Relaxed structures from a DFT study of Sn(NMe2)4 adsorbed on bare θ-TaN(0001), ending in Ta

They can include metastable forms and reference structures, such as a clean host or a free molecule. Learned potentials proposed many of the starting structures, and made any amorphous part.

A slab (C8H24N40SnTa48), relaxed in r2SCAN+rVV10 with the first 36 atoms held:
121
Lattice="10.1499 0 0 -5.0749 8.79 0 0 0 33" pbc="T T F"
Ta 0 0 5
Ta 5.075 0 5
Ta 2.537 1.465 5
Ta 7.612 1.465 5
Ta 0 2.93 5
Ta 5.075 2.93 5
Ta -2.537 4.395 5
Ta 2.537 4.395 5
Ta 0 5.86 5
Ta 5.075 5.86 5
Ta -2.537 7.325 5
Ta 2.537 7.325 5
N 3.383 0 6.44
N 8.458 0 6.44
N 0.846 1.465 6.44
N 5.921 1.465 6.44
N -1.692 2.93 6.44
N 3.383 2.93 6.44
N 0.846 4.395 6.44
N 5.921 4.395 6.44
N -1.692 5.86 6.44
N 3.383 5.86 6.44
N -4.229 7.325 6.44
N 0.846 7.325 6.44
Ta 0 0 7.88
Ta 5.075 0 7.88
Ta 2.537 1.465 7.88
Ta 7.612 1.465 7.88
Ta 0 2.93 7.88
Ta 5.075 2.93 7.88
Ta -2.537 4.395 7.88
Ta 2.537 4.395 7.88
Ta 0 5.86 7.88
Ta 5.075 5.86 7.88
Ta -2.537 7.325 7.88
Ta 2.537 7.325 7.88
N 0.844 1.463 9.322
N 5.92 1.464 9.322
N -1.692 2.931 9.322
N 3.383 2.929 9.321
N 0.845 4.394 9.322
N 5.922 4.394 9.323
N -1.693 5.859 9.323
N 3.382 5.86 9.322
N -4.229 7.325 9.323
N 0.847 7.325 9.322
N -1.693 8.788 9.322
N 3.383 8.788 9.323
Ta 0 -0.001 10.773
Ta 2.536 1.463 10.767
Ta 7.613 1.466 10.768
Ta -0.001 2.93 10.767
Ta 5.075 2.929 10.767
Ta -2.539 4.396 10.772
Ta 2.537 4.395 10.766
Ta 0.001 5.861 10.768
Ta 5.077 5.862 10.769
Ta -2.538 7.325 10.773
Ta 2.539 7.325 10.771
Ta 0 8.789 10.767
N 8.457 0 12.183
N 0.842 1.464 12.18
N 5.918 1.462 12.17
N 3.381 2.925 12.171
N 8.454 2.934 12.181
N 0.845 4.392 12.17
N 5.918 4.394 12.176
N -1.692 5.858 12.184
N 3.384 5.858 12.175
N -4.226 7.33 12.188
N 0.852 7.324 12.18
N -1.691 8.786 12.179
Ta 5.077 0.003 13.636
Ta 2.541 1.471 13.639
Ta 7.603 1.467 13.635
Ta 0.002 2.934 13.637
Ta 5.059 2.923 13.643
Ta 2.541 4.381 13.642
Ta 5.061 5.84 13.632
Ta 0.008 5.854 13.635
Ta 10.142 0.009 13.667
Ta 7.613 4.389 13.676
Ta -2.525 7.324 13.666
Ta 2.533 7.324 13.672
H 6.939 4.635 15.786
H 2.972 6.915 15.866
H -2.708 7.304 15.921
H 5.14 8.595 15.912
H -1.685 4.444 16.737
H 3.469 4.424 16.732
H 9.075 0.864 16.797
C 7.394 4.648 16.835
H -1.23 6.767 16.778
H 2.161 8.192 16.838
C 9.78 0.038 16.933
C -2.289 6.999 16.931
C 2.829 7.327 16.916
H 4.454 3.051 17.237
H 6.904 3.815 17.345
H 0.481 0.38 17.53
N -2.998 5.892 17.493
H 2.333 6.524 17.465
N 4.073 7.688 17.521
C 3.727 3.801 17.593
H -2.38 7.893 17.554
H 2.82 3.258 17.892
Sn 5.308 6.272 18.338
N 4.213 4.608 18.698
H 5.383 3.062 19.609
C 4.603 3.805 19.843
N 5.924 7.26 19.983
H -2.367 6.296 20.063
H 3.733 3.254 20.222
H 4.106 8.276 20.206
H 4.971 4.442 20.652
C -3.056 6.831 20.72
C 4.962 7.962 20.806
H -2.526 7.701 21.129
H 0.344 0.074 21.236
H -3.303 6.174 21.57
H 4.592 7.353 21.646

A slab (C8H24N40SnTa48), relaxed in r2SCAN+rVV10 with the first 36 atoms held:
121
Lattice="10.1499 0 0 -5.0749 8.79 0 0 0 33" pbc="T T F"
Ta 0 0 5
Ta 5.075 0 5
Ta 2.537 1.465 5
Ta 7.612 1.465 5
Ta 0 2.93 5
Ta 5.075 2.93 5
Ta -2.537 4.395 5
Ta 2.537 4.395 5
Ta 0 5.86 5
Ta 5.075 5.86 5
Ta -2.537 7.325 5
Ta 2.537 7.325 5
N 3.383 0 6.44
N 8.458 0 6.44
N 0.846 1.465 6.44
N 5.921 1.465 6.44
N -1.692 2.93 6.44
N 3.383 2.93 6.44
N 0.846 4.395 6.44
N 5.921 4.395 6.44
N -1.692 5.86 6.44
N 3.383 5.86 6.44
N -4.229 7.325 6.44
N 0.846 7.325 6.44
Ta 0 0 7.88
Ta 5.075 0 7.88
Ta 2.537 1.465 7.88
Ta 7.612 1.465 7.88
Ta 0 2.93 7.88
Ta 5.075 2.93 7.88
Ta -2.537 4.395 7.88
Ta 2.537 4.395 7.88
Ta 0 5.86 7.88
Ta 5.075 5.86 7.88
Ta -2.537 7.325 7.88
Ta 2.537 7.325 7.88
N 0.844 1.463 9.323
N 5.92 1.465 9.322
N -1.692 2.929 9.321
N 3.383 2.93 9.323
N 0.846 4.394 9.323
N 5.92 4.393 9.322
N -1.693 5.86 9.323
N 3.382 5.858 9.321
N -4.229 7.325 9.323
N 0.845 7.324 9.321
N -1.693 8.788 9.322
N 3.385 8.789 9.322
Ta 0.001 0 10.772
Ta 5.075 0 10.767
Ta 2.537 1.463 10.768
Ta 7.614 1.466 10.768
Ta -0.001 2.93 10.769
Ta 5.074 2.93 10.771
Ta -2.538 4.395 10.768
Ta 2.538 4.395 10.77
Ta 0 5.86 10.768
Ta 5.074 5.859 10.768
Ta -2.538 7.326 10.772
Ta 2.538 7.325 10.766
N 0.842 1.462 12.18
N 5.921 1.463 12.177
N 3.38 2.927 12.178
N 8.457 2.93 12.176
N 0.845 4.394 12.179
N 5.92 4.388 12.177
N -1.694 5.86 12.18
N 3.38 5.859 12.177
N -4.229 7.323 12.183
N 0.845 7.325 12.171
N -1.69 8.786 12.179
N 3.386 8.788 12.178
Ta 2.54 1.485 13.628
Ta 7.607 1.453 13.64
Ta -0.001 2.941 13.643
Ta 7.613 4.392 13.638
Ta -0.004 5.856 13.645
Ta 5.08 5.857 13.631
Ta 2.531 7.331 13.635
Ta 0.013 8.785 13.637
Ta 5.074 2.916 13.674
Ta 2.523 4.396 13.667
Ta -2.532 7.317 13.671
Ta 5.07 8.788 13.676
H 0.178 0.447 15.762
H 4.608 2.409 15.826
H -2.373 7.934 15.838
H 2.581 4.314 15.945
H 4.865 7.681 16.621
H 0.224 3.659 16.701
C -4.908 8.696 16.773
C 4.719 2.724 16.915
H 5.457 3.531 16.948
H -3.171 6.714 16.897
C -2.717 7.71 16.899
C 2.98 4.379 17
H 3.776 5.13 16.973
H -1.155 2.688 17.228
H 9.588 0.486 17.343
H 5.121 1.835 17.41
N -3.624 8.7 17.387
N 3.476 3.131 17.486
H -1.792 7.695 17.482
C -0.362 3.37 17.579
H 2.146 4.74 17.605
H -0.859 4.279 17.949
Sn 2.131 1.719 18.137
N 0.479 2.801 18.616
H 9.101 1.579 19.49
N 3.173 0.988 19.692
C -0.291 2.337 19.755
H -3.005 7.999 19.796
H 4.357 2.705 19.889
H -0.826 3.18 20.212
C 4.129 1.786 20.428
C -2.261 8.553 20.37
H 0.366 1.909 20.515
H -1.382 7.905 20.503
H 5.068 1.234 20.574
H 3.754 2.058 21.427
H -2.676 8.744 21.372

A slab (C8H24N40SnTa48), relaxed in r2SCAN+rVV10 with the first 36 atoms held:
121
Lattice="10.1499 0 0 -5.0749 8.79 0 0 0 33" pbc="T T F"
Ta 0 0 5
Ta 5.075 0 5
Ta 2.537 1.465 5
Ta 7.612 1.465 5
Ta 0 2.93 5
Ta 5.075 2.93 5
Ta -2.537 4.395 5
Ta 2.537 4.395 5
Ta 0 5.86 5
Ta 5.075 5.86 5
Ta -2.537 7.325 5
Ta 2.537 7.325 5
N 3.383 0 6.44
N 8.458 0 6.44
N 0.846 1.465 6.44
N 5.921 1.465 6.44
N -1.692 2.93 6.44
N 3.383 2.93 6.44
N 0.846 4.395 6.44
N 5.921 4.395 6.44
N -1.692 5.86 6.44
N 3.383 5.86 6.44
N -4.229 7.325 6.44
N 0.846 7.325 6.44
Ta 0 0 7.88
Ta 5.075 0 7.88
Ta 2.537 1.465 7.88
Ta 7.612 1.465 7.88
Ta 0 2.93 7.88
Ta 5.075 2.93 7.88
Ta -2.537 4.395 7.88
Ta 2.537 4.395 7.88
Ta 0 5.86 7.88
Ta 5.075 5.86 7.88
Ta -2.537 7.325 7.88
Ta 2.537 7.325 7.88
N 8.456 0.001 9.317
N 0.843 1.47 9.323
N 5.92 1.467 9.318
N -1.69 2.935 9.33
N 3.385 2.93 9.32
N 0.841 4.395 9.329
N 5.926 4.394 9.328
N -1.69 5.853 9.33
N 3.385 5.858 9.32
N 0.842 7.319 9.323
N 5.921 7.322 9.318
N -1.694 8.788 9.317
Ta 10.145 0.003 10.752
Ta 2.536 1.469 10.757
Ta 7.612 1.473 10.764
Ta -0.002 2.936 10.788
Ta 5.079 2.931 10.765
Ta -2.53 4.395 10.797
Ta 2.536 4.394 10.765
Ta -0.002 5.853 10.789
Ta 5.079 5.858 10.764
Ta -2.538 7.316 10.764
Ta 2.535 7.32 10.756
Ta -0.005 8.786 10.753
N 3.372 0.005 12.154
N 0.844 1.466 12.184
N 5.916 1.454 12.161
N -1.676 2.925 12.218
N 3.395 2.926 12.172
N 0.849 4.394 12.216
N 5.915 4.394 12.215
N -1.676 5.864 12.219
N 3.394 5.862 12.171
N 0.844 7.322 12.184
N 5.915 7.334 12.16
N 3.371 8.784 12.153
Ta 5.074 0.031 13.6
Ta 7.596 1.397 13.617
Ta 2.542 1.451 13.622
Ta 2.545 4.394 13.603
Ta 2.537 7.337 13.618
Ta -2.553 7.392 13.615
Ta 5.071 8.753 13.599
Ta 5.062 2.919 13.664
Ta -2.525 4.395 13.733
Ta 5.061 5.87 13.661
Ta 0.026 2.861 13.757
Ta 0.028 5.924 13.764
N 5.886 4.398 15.255
H 5.491 6.558 15.543
H 5.576 2.237 15.555
H 2.115 1.62 16.12
N 0.249 2.602 16.059
C 5.629 3.223 16.115
Sn -1.061 4.372 16.123
C 5.595 5.574 16.102
N 0.237 6.149 16.074
H 2.212 3.391 16.231
H 2.107 7.115 16.226
H 2.189 5.347 16.253
H -0.024 0.527 16.352
H 8.633 1.475 16.422
H -1.54 7.26 16.426
H -0.057 8.219 16.393
C 1.621 2.528 16.537
C 1.598 6.197 16.592
C -0.459 1.485 16.693
H 4.718 3.341 16.706
H 4.699 5.427 16.71
H 6.46 5.796 16.733
C -0.486 7.253 16.714
H 6.492 3.042 16.766
H 1.67 2.418 17.631
H 1.615 6.239 17.69
H -0.375 1.541 17.787
H -0.41 7.191 17.81
N -1.384 4.199 18.184
H 6.684 4.463 18.365
H 0.7 4.082 18.456
C -2.54 4.724 18.875
C -0.194 4.409 18.986
H -2.523 5.821 19.013
H -0.043 5.463 19.278
H -0.261 3.828 19.918
H 7.558 4.281 19.88

A slab (C8H24N40SnTa48), relaxed in r2SCAN+rVV10 with the first 36 atoms held:
121
Lattice="10.1499 0 0 -5.0749 8.79 0 0 0 33" pbc="T T F"
Ta 0 0 5
Ta 5.075 0 5
Ta 2.537 1.465 5
Ta 7.612 1.465 5
Ta 0 2.93 5
Ta 5.075 2.93 5
Ta -2.537 4.395 5
Ta 2.537 4.395 5
Ta 0 5.86 5
Ta 5.075 5.86 5
Ta -2.537 7.325 5
Ta 2.537 7.325 5
N 3.383 0 6.44
N 8.458 0 6.44
N 0.846 1.465 6.44
N 5.921 1.465 6.44
N -1.692 2.93 6.44
N 3.383 2.93 6.44
N 0.846 4.395 6.44
N 5.921 4.395 6.44
N -1.692 5.86 6.44
N 3.383 5.86 6.44
N -4.229 7.325 6.44
N 0.846 7.325 6.44
Ta 0 0 7.88
Ta 5.075 0 7.88
Ta 2.537 1.465 7.88
Ta 7.612 1.465 7.88
Ta 0 2.93 7.88
Ta 5.075 2.93 7.88
Ta -2.537 4.395 7.88
Ta 2.537 4.395 7.88
Ta 0 5.86 7.88
Ta 5.075 5.86 7.88
Ta -2.537 7.325 7.88
Ta 2.537 7.325 7.88
N 8.455 0.002 9.325
N 0.844 1.467 9.32
N 5.922 1.462 9.327
N 3.387 2.929 9.318
N 8.454 2.93 9.329
N 0.842 4.395 9.321
N 5.925 4.393 9.324
N -1.693 5.857 9.329
N 3.384 5.86 9.317
N -4.228 7.325 9.319
N 0.842 7.322 9.323
N -1.692 8.785 9.321
Ta -0.001 0.005 10.761
Ta 2.538 1.463 10.758
Ta 7.609 1.466 10.782
Ta -0.005 2.935 10.771
Ta 5.081 2.926 10.769
Ta 2.539 4.395 10.754
Ta 7.611 4.391 10.785
Ta -0.004 5.856 10.772
Ta 5.082 5.86 10.761
Ta -2.539 7.324 10.769
Ta 2.535 7.324 10.762
Ta 0 8.785 10.772
N 8.45 0.004 12.192
N 0.85 1.474 12.167
N 5.934 1.452 12.211
N 3.377 2.93 12.161
N 8.447 2.919 12.218
N 0.852 4.388 12.182
N 5.927 4.407 12.181
N -1.695 5.861 12.22
N 3.39 5.855 12.162
N -4.238 7.341 12.177
N 0.838 7.304 12.185
N -1.703 8.78 12.182
Ta 0.006 0.025 13.622
Ta 2.593 1.482 13.623
Ta 0.034 2.883 13.645
Ta 5.071 2.963 13.633
Ta 2.546 4.381 13.614
Ta 5.026 5.897 13.622
Ta 2.527 7.277 13.612
Ta -0.018 8.789 13.635
Ta 7.592 4.404 13.704
Ta 0.003 5.832 13.678
Ta -2.562 7.356 13.673
Ta 7.656 1.438 13.752
H 1.648 8.679 14.607
N -1.706 5.802 15.242
C -0.801 1.491 15.421
H -3.415 7.157 15.544
H 0.328 5.011 15.56
H -0.176 0.626 15.776
H -0.256 2.401 15.805
N 8.019 1.343 15.989
C -0.547 5.482 16.109
C -2.535 6.688 16.089
H 3.288 1.809 16.221
Sn 6.276 2.716 16.166
H 3.245 8.049 16.199
H -1.936 7.46 16.576
H -0.194 6.361 16.652
C 7.889 0.11 16.76
H -0.841 4.689 16.797
H -3.044 6.059 16.82
H 1.761 8.686 16.941
N 5.041 1.424 17.314
C 3.606 1.617 17.254
H 3.084 0.718 17.615
H 8.419 0.195 17.717
N 7.055 3.896 17.707
H 5.253 4.983 17.736
H 3.253 2.465 17.868
H -1.365 2.768 18.073
C 6.048 4.66 18.418
C 8.097 3.436 18.597
C 5.436 1.217 18.696
H 6.518 1.134 18.794
H 6.483 5.567 18.869
H -1.466 4.285 18.986
H 4.998 0.278 19.07
H 5.574 4.099 19.24
H 5.095 2.015 19.374
H 7.712 2.896 19.478

A slab (C8H24N40SnTa48), relaxed in r2SCAN+rVV10 with the first 36 atoms held:
121
Lattice="10.1499 0 0 -5.0749 8.79 0 0 0 33" pbc="T T F"
Ta 0 0 5
Ta 5.075 0 5
Ta 2.537 1.465 5
Ta 7.612 1.465 5
Ta 0 2.93 5
Ta 5.075 2.93 5
Ta -2.537 4.395 5
Ta 2.537 4.395 5
Ta 0 5.86 5
Ta 5.075 5.86 5
Ta -2.537 7.325 5
Ta 2.537 7.325 5
N 3.383 0 6.44
N 8.458 0 6.44
N 0.846 1.465 6.44
N 5.921 1.465 6.44
N -1.692 2.93 6.44
N 3.383 2.93 6.44
N 0.846 4.395 6.44
N 5.921 4.395 6.44
N -1.692 5.86 6.44
N 3.383 5.86 6.44
N -4.229 7.325 6.44
N 0.846 7.325 6.44
Ta 0 0 7.88
Ta 5.075 0 7.88
Ta 2.537 1.465 7.88
Ta 7.612 1.465 7.88
Ta 0 2.93 7.88
Ta 5.075 2.93 7.88
Ta -2.537 4.395 7.88
Ta 2.537 4.395 7.88
Ta 0 5.86 7.88
Ta 5.075 5.86 7.88
Ta -2.537 7.325 7.88
Ta 2.537 7.325 7.88
N 3.386 0.001 9.326
N 0.846 1.46 9.326
N 5.922 1.464 9.327
N 3.385 2.927 9.322
N 8.454 2.929 9.323
N 0.845 4.393 9.318
N 5.916 4.398 9.329
N -1.695 5.861 9.321
N 3.387 5.86 9.328
N 0.848 7.326 9.327
N 5.916 7.323 9.331
N 3.382 8.788 9.332
Ta 5.082 0 10.771
Ta 2.539 1.461 10.765
Ta 7.61 1.464 10.77
Ta -0.004 2.925 10.755
Ta 5.077 2.93 10.772
Ta 2.539 4.39 10.752
Ta 7.604 4.4 10.764
Ta -0.001 5.86 10.752
Ta 5.072 5.86 10.788
Ta -2.541 7.329 10.764
Ta 2.543 7.32 10.778
Ta 5.072 8.788 10.78
N 3.409 0.004 12.193
N 8.443 0.007 12.223
N 0.846 1.466 12.188
N 5.925 1.47 12.195
N -1.7 2.945 12.176
N 3.396 2.906 12.182
N 0.814 4.387 12.158
N 5.913 4.393 12.203
N -1.688 5.867 12.169
N 3.397 5.857 12.183
N 0.842 7.319 12.194
N 5.917 7.325 12.216
Ta 10.127 0.031 13.643
Ta -0.016 2.963 13.612
Ta -2.516 4.399 13.632
Ta 2.51 4.377 13.581
Ta -0.046 5.827 13.622
Ta -2.487 7.345 13.61
Ta 2.578 1.467 13.656
Ta 7.612 1.528 13.663
Ta 5.063 2.936 13.664
Ta 2.451 7.22 13.693
Ta 0.011 8.786 13.663
Ta 5.044 5.876 13.801
H 0.819 1.463 14.709
H -4.094 7.516 14.671
H 5.969 4.363 14.769
N 2.07 8.555 15.256
C 8.435 0.43 15.376
H 8.284 1.515 15.716
C 4.799 6.238 16.031
H 9.089 -0.001 16.14
H 4.726 2.54 16.06
H 2.631 1.435 16.177
H -0.363 6.104 16.224
H 0.173 8.486 16.217
Sn 2.269 4.622 16.26
H 5.655 6.769 16.488
C 1.246 8.565 16.463
N 3.9 5.946 16.919
H 6.481 0.702 17.016
C 4.565 2.886 17.131
H -1.135 4.794 17.127
H 1.486 7.697 17.09
C 2.484 1.836 17.22
C -0.413 5.625 17.214
H 5.155 3.789 17.28
H 1.407 1.945 17.38
N 3.179 3.077 17.419
H 4.982 2.077 17.744
N 0.892 5.219 17.669
H 2.867 1.045 17.88
H -0.854 6.375 17.891
C 4.065 6.263 18.329
H 4.928 6.916 18.486
H 3.158 6.743 18.704
H 4.201 5.338 18.898
H 0.139 3.733 19.001
C 0.832 4.592 18.974
H 1.817 4.232 19.272
H 0.476 5.31 19.727

The free adsorbate (C8H24N4Sn), relaxed in r2SCAN+rVV10:
37
C8H24N4Sn
Sn -0.021 0.047 0.058
C 2.724 0.735 -1.002
N 1.772 -0.343 -0.826
C 1.817 -1.304 -1.907
H 2.597 1.275 -1.955
H 3.749 0.339 -0.989
H 2.636 1.458 -0.188
H 1.1 -2.11 -1.734
H 2.814 -1.76 -1.967
H 1.602 -0.863 -2.895
C -0.414 1.738 2.514
N 0.557 0.995 1.74
C 1.652 0.485 2.535
H -1.21 2.109 1.865
H 0.062 2.606 2.99
H -0.873 1.138 3.317
H 1.317 -0.154 3.369
H 2.335 -0.099 1.916
H 2.222 1.314 2.977
C -1.623 -2.429 -0.66
N -1.111 -1.624 0.428
C -0.787 -2.41 1.601
H -2.574 -2.9 -0.373
H -1.816 -1.814 -1.542
H -0.94 -3.241 -0.959
H -1.685 -2.921 1.974
H -0.419 -1.765 2.401
H -0.026 -3.183 1.409
C -2.646 0.95 -1.195
N -1.275 1.308 -0.91
C -0.725 2.255 -1.855
H -3.007 0.216 -0.474
H -2.782 0.531 -2.206
H -3.292 1.837 -1.127
H 0.3 2.519 -1.587
H -1.313 3.183 -1.852
H -0.718 1.879 -2.892

A slab (C8H24N40SnTa48), relaxed in rev-vdW-DF2 with the first 36 atoms held:
121
Lattice="10.1844 0 0 -5.0922 8.8199 0 0 0 33.1122" pbc="T T F"
Ta 0 0 5.017
Ta 5.092 0 5.017
Ta 2.546 1.47 5.017
Ta 7.638 1.47 5.017
Ta 0 2.94 5.017
Ta 5.092 2.94 5.017
Ta -2.546 4.41 5.017
Ta 2.546 4.41 5.017
Ta 0 5.88 5.017
Ta 5.092 5.88 5.017
Ta -2.546 7.35 5.017
Ta 2.546 7.35 5.017
N 3.394 0 6.462
N 8.487 0 6.462
N 0.849 1.47 6.462
N 5.941 1.47 6.462
N -1.698 2.94 6.462
N 3.395 2.94 6.462
N 0.849 4.41 6.462
N 5.941 4.41 6.462
N -1.698 5.88 6.462
N 3.394 5.88 6.462
N -4.243 7.35 6.462
N 0.849 7.35 6.462
Ta 0 0 7.907
Ta 5.092 0 7.907
Ta 2.546 1.47 7.907
Ta 7.638 1.47 7.907
Ta 0 2.94 7.907
Ta 5.092 2.94 7.907
Ta -2.546 4.41 7.907
Ta 2.546 4.41 7.907
Ta 0 5.88 7.907
Ta 5.092 5.88 7.907
Ta -2.546 7.35 7.907
Ta 2.546 7.35 7.907
N 0.848 1.468 9.355
N 5.94 1.469 9.354
N -1.698 2.94 9.354
N 3.394 2.939 9.353
N 0.848 4.409 9.354
N 5.942 4.409 9.354
N -1.699 5.879 9.355
N 3.394 5.88 9.354
N 0.849 7.35 9.354
N -4.243 7.35 9.355
N -1.698 8.818 9.354
N 3.395 8.819 9.355
Ta 0 0 10.808
Ta 5.092 -0.001 10.804
Ta 2.545 1.469 10.805
Ta 7.639 1.471 10.805
Ta -0.001 2.94 10.804
Ta 5.092 2.94 10.803
Ta -2.547 4.411 10.807
Ta 2.546 4.41 10.803
Ta 0 5.881 10.805
Ta 5.093 5.882 10.805
Ta -2.547 7.349 10.808
Ta 2.547 7.35 10.807
N 8.486 -0.001 12.224
N 0.845 1.467 12.221
N 5.939 1.468 12.214
N -1.7 2.944 12.222
N 3.393 2.937 12.215
N 0.848 4.408 12.214
N 5.94 4.409 12.218
N -1.698 5.878 12.224
N 3.394 5.88 12.217
N -4.241 7.354 12.227
N 0.853 7.35 12.222
N -1.698 8.815 12.221
Ta 5.093 0.002 13.681
Ta 10.179 0.004 13.704
Ta 2.546 1.471 13.685
Ta 7.63 1.471 13.679
Ta 0.001 2.942 13.681
Ta 5.08 2.937 13.686
Ta 2.55 4.401 13.684
Ta 7.637 4.408 13.711
Ta 0.005 5.874 13.679
Ta 5.082 5.865 13.676
Ta -2.539 7.347 13.702
Ta 2.545 7.349 13.71
H 7.068 4.595 15.927
H 2.919 6.983 15.976
H 5.072 8.649 16.049
H -2.614 7.234 16.088
H 3.431 4.396 16.742
H 9.073 0.856 17.029
H -1.651 4.4 16.963
C 7.448 4.599 17.008
H 2.126 8.216 17.02
C 9.779 0.011 17.106
H -1.203 6.73 17.062
C -2.281 6.958 17.14
C 2.795 7.338 17.055
H 4.417 3.002 17.238
H 6.934 3.752 17.488
C 3.674 3.747 17.599
H 2.297 6.509 17.58
H 0.471 0.318 17.698
N -3.011 5.839 17.669
N 4.049 7.672 17.664
H -2.421 7.861 17.755
H 2.755 3.187 17.864
Sn 5.272 6.199 18.446
N 4.126 4.527 18.741
H 5.285 2.952 19.648
C 4.489 3.693 19.878
H 3.603 3.123 20.215
N 5.83 7.122 20.171
H -2.492 6.147 20.27
H 3.986 8.118 20.368
H 4.828 4.312 20.723
C -3.219 6.637 20.934
C 4.817 7.759 20.993
H -2.708 7.482 21.434
H -4.936 8.633 21.518
H 6.678 5.916 21.729
H 4.401 7.084 21.771

A slab (C8H24N40SnTa48), relaxed in vdW-DF2 with the first 36 atoms held:
121
Lattice="10.427 0 0 -5.2135 9.03 0 0 0 33.9009" pbc="T T F"
Ta 0 0 5.136
Ta 5.214 0 5.136
Ta 2.606 1.505 5.136
Ta 7.82 1.505 5.136
Ta 0 3.01 5.136
Ta 5.214 3.01 5.136
Ta -2.606 4.515 5.136
Ta 2.606 4.515 5.136
Ta 0 6.02 5.136
Ta 5.213 6.02 5.136
Ta -2.606 7.525 5.136
Ta 2.606 7.525 5.136
N 3.475 0 6.616
N 8.689 0 6.616
N 0.869 1.505 6.616
N 6.083 1.505 6.616
N -1.738 3.01 6.616
N 3.475 3.01 6.616
N 0.869 4.515 6.616
N 6.083 4.515 6.616
N -1.738 6.02 6.616
N 3.475 6.02 6.616
N -4.345 7.525 6.616
N 0.869 7.525 6.616
Ta 0 0 8.095
Ta 5.214 0 8.095
Ta 2.606 1.505 8.095
Ta 7.82 1.505 8.095
Ta 0 3.01 8.095
Ta 5.214 3.01 8.095
Ta -2.606 4.515 8.095
Ta 2.606 4.515 8.095
Ta 0 6.02 8.095
Ta 5.213 6.02 8.095
Ta -2.606 7.525 8.095
Ta 2.606 7.525 8.095
N 3.475 -0.001 9.577
N 8.689 -0.001 9.577
N 0.868 1.504 9.577
N 6.082 1.504 9.576
N -1.738 3.01 9.577
N 3.475 3.009 9.576
N 0.868 4.514 9.576
N 6.083 4.514 9.577
N -1.739 6.019 9.577
N 3.475 6.02 9.576
N -4.345 7.525 9.576
N 0.869 7.525 9.577
Ta 0 0 11.066
Ta 5.214 0 11.063
Ta 2.607 1.505 11.064
Ta 7.821 1.506 11.064
Ta 0 3.01 11.064
Ta 5.214 3.01 11.063
Ta -2.607 4.515 11.066
Ta 2.607 4.515 11.062
Ta 0 6.021 11.063
Ta 5.214 6.021 11.063
Ta -2.607 7.525 11.064
Ta 2.608 7.525 11.065
N 8.688 -0.001 12.505
N 0.866 1.502 12.504
N 6.081 1.503 12.5
N -1.74 3.012 12.505
N 3.474 3.008 12.499
N 0.868 4.513 12.499
N 6.082 4.514 12.501
N -1.738 6.018 12.504
N 3.475 6.019 12.5
N -4.344 7.527 12.505
N 0.872 7.524 12.503
N -1.738 9.027 12.502
Ta 5.214 0.001 14.019
Ta 2.606 1.504 14.021
Ta 7.816 1.503 14.017
Ta 0.001 3.009 14.019
Ta 5.204 3.008 14.02
Ta 2.607 4.508 14.018
Ta 7.818 4.516 14.04
Ta 0.003 6.017 14.016
Ta 5.208 6.008 14.011
Ta -2.603 7.522 14.024
Ta 2.605 7.522 14.032
Ta 5.211 9.029 14.032
H 7.478 4.77 16.621
H 3.028 7.218 16.781
H 5.146 8.843 16.795
H -2.376 7.349 16.983
H 3.656 4.53 17.393
C 7.718 4.676 17.711
H 4.699 3.152 17.784
H -1.643 4.415 17.769
H 9.408 0.792 17.923
C 2.968 7.456 17.866
C 4.887 8.971 17.87
C -2.159 7.036 18.024
H 2.291 8.316 17.961
H 7.13 3.84 18.094
H -1.093 6.772 18.056
C 3.922 3.826 18.184
H 0.59 0.204 18.403
H 3.036 3.211 18.398
H 2.52 6.598 18.37
N -2.97 5.895 18.463
N 4.266 7.783 18.454
H -2.323 7.895 18.679
Sn 5.511 6.27 19.218
N 4.329 4.543 19.407
H 5.549 2.943 20.212
C 4.718 3.615 20.487
H 3.859 2.983 20.746
N 6.045 7.133 21.03
H -2.55 6.09 21.174
H 4.209 8.159 21.237
H 5.007 4.171 21.381
C -3.304 6.528 21.829
C 4.983 7.719 21.866
H -2.82 7.301 22.441
H 6.762 5.746 22.518
H 4.511 6.984 22.54
H 5.406 8.514 22.495
